{"compound": "PbCa", "space_group": "No. 123", "method": "GGA-PBEsol", "remark": "doubtful: the cell and its end members may not have kept one structure", "energy of mixing from Ca and Pb in the Fm-3m structure [meV/atom]": -570.9}
{"compound": "GeSb2Te4", "space_group": "No. 166", "method": "GGA-PBEsol", "density of states within about 0.4 eV of the Fermi level [states/eV per atom]": 0.435}
{"compound": "MoW2N3", "space_group": "No. 187", "system": "neutral tungsten monovacancy, (0001)-oriented, in-plane biaxial strain of +2%, supercell size 24 atoms", "method": "r2SCAN+SOC", "density of states within about 0.4 eV of the Fermi level [states/eV per atom]": 0.438}
{"compound": "orthorhombic WTe2", "method": "PBE+D3(BJ)", "volume [Å³/atom]": 24.7}
{"compound": "A15 V3Si", "method": "WC", "remark": "doubtful", "density of states within about 0.4 eV of the Fermi level [states/eV per atom]": 1.150}
{"compound": "Hf6ZrSnO16", "space_group": "Amm2", "method": "r²SCAN", "remark": "doubtful: the reference from which the result counts may be unsound", "energy of mixing from Hf3ZrO8 and Hf3SnO8 in the I-42m structure [meV/atom]": 3.364}
{"compound": "PtSeTe", "space_group": "No. 156", "system": "(11-20) facet, slab thickness = 5.9 Å", "method": "GGA-PBEsol", "remark": "doubtful", "density of states within about 0.2 eV of the Fermi level [states/eV per atom]": 0.395}
{"compound": "Mg2FeClBr5", "space_group": "P3m1", "method": "rVV10", "density of states within about 0.4 eV of the Fermi level [states/eV per atom]": 0.282, "spin polarisation near the Fermi level [%]": -99.05, "largest spin moment on one atom [μB]": 3.474}
{"compound": "Pb2Si3C5", "space_group": "No. 5", "method": "PET-OMat-S (machine-learned potential)", "lowest optical phonon at the zone centre (negative if imaginary) [cm⁻¹]": 116.2}
{"compound": "SnGeSiN4", "space_group": "P21/m", "system": "(010) surface, 7.8 Å film", "method": "DFT-LDA", "computed smallest direct gap [eV]": 0.203}
{"compound": "In2AsBi", "space_group": "No. 99", "method": "r²SCAN", "density of states within about 0.2 eV of the Fermi level [states/eV per atom]": 0.220, "mean Fermi velocity [10⁵ m/s]": 5.383}
{"compound": "ordered Sn0.125Ge0.875", "space_group": "No. 38", "system": "arsenic-on-germanium substitution (site 2 of 5), As doping level: 14.3%", "method": "GGA-PBEsol", "density of states within about 0.4 eV of the Fermi level [states/eV per atom]": 0.261}
{"compound": "chalcopyrite AgGaS2", "space_group": "I-42d", "system": "(110) surface, 8.0 Å film", "method": "PBE0@PBE", "electron affinity [eV]": 3.59}
{"compound": "RuNbBa2O6", "space_group": "No. 225", "method": "PW91", "magnetic moment [μB/atom]": 0.10}
{"compound": "α-InCuSe2", "method": "GGA-PBEsol", "lattice constant a [Å]": 5.758, "lattice constant c [Å]": 11.59, "density [g/cm³]": 5.814, "mean distance to the nearest neighbour [Å]": 2.447, "shortest distance between two atoms [Å]": 2.391, "experiment": "a = 5.773, c = 11.55 Å (chalcopyrite, 300 K), density 5.77 g/cm³ (chalcopyrite)"}
{"compound": "NiPtAs4", "space_group": "P21/c", "method": "GGA-PBEsol", "density of states within about 0.4 eV of the Fermi level [states/eV per atom]": 0.197, "shear modulus (Hill average) [GPa]": 78.36, "Young's modulus (Hill average) [GPa]": 198.6, "energy of mixing from PtAs2 and NiAs2 in the Pa-3 structure [meV/atom]": 16.07, "Poisson's ratio (Hill average)": 0.267, "longitudinal speed of sound in a polycrystal [km/s]": 5.185}
{"compound": "ZrNbN2", "space_group": "P-6m2", "method": "PET-OMat-S (machine-learned potential)", "volume [Å³/atom]": 11.5}
{"compound": "ordered PtGe0.5Si0.5", "system": "(001)-oriented slab, thickness ≈ 7 Å, indices referred to the ordered cell, Sn substituted for the outermost Ge", "method": "GGA-PBEsol", "mean distance to the nearest neighbour [Å]": 2.426, "height between the outermost atoms [Å]": 6.339, "distance from a replaced site to the nearest atom of the rest of the film [Å]": 2.759}
{"compound": "orthorhombic Ti2La2O7", "space_group": "No. 36", "system": "scandium-on-titanium substitution (site 2 of 2), 1 out of 8", "method": "r²SCAN", "lattice constant a [Å]": 3.937, "lattice constant b [Å]": 25.59, "lattice constant c [Å]": 5.573, "mean distance from the doped site to its 5 nearest neighbours [Å]": 2.058, "change in volume per atom [%]": 0.600}
{"compound": "Nb5HfN6", "space_group": "No. 187", "method": "GGA-PBEsol", "formation energy [eV/atom]": -1.45}
{"compound": "TaHfC2", "space_group": "No. 123", "system": "(110) facet, slab thickness = 11.3 Å", "method": "GGA-PBEsol", "surface energy [J/m2]": 1.81}
{"compound": "ordered Sn0.5Ge0.25Si0.25", "space_group": "No. 160", "system": "neutral silicon on the germanium site, 28-atom supercell", "method": "r²SCAN", "computed gap between filled and empty levels [eV]": 0.000}
{"compound": "HfSTe", "system": "vanadium-on-hafnium substitution in a sheet, 25% V-doped, at an in-plane biaxial strain of +2%", "method": "PBEsol+U", "remark": "doubtful: the moment doesn't fit the electron count, so bands are partly filled on this k-mesh", "net spin moment of the cell [μB]": 2, "largest spin moment on one atom [μB]": 2.011}
{"compound": "Mo2W2SSe7", "space_group": "No. 8", "system": "neutral lithium in an interstitial position, 24-atom host supercell, chemical potentials taken from the elemental phases", "method": "MACE-MPA-0+D3(BJ) (machine-learned potential)", "formation energy [eV]": -1.32}